DFT results

Formula; Symmetry; Case; Theory; Remark; Hole mass (harmonic mean over directions) [m_e]
Al3P2As; P3m1, #156; -; revPBE; -; 0.320
paraelectric LiNbO3; R-3c; at 16 GPa; PBE; -; 0.779
Sr2TiZrO6; P4/mmm, #123; -; PBEsol; doubtful; 1.276
ZrSi2O6; C222, #21; biaxial ε_∥ = +3%, (001) plane; PBE; doubtful; 2.977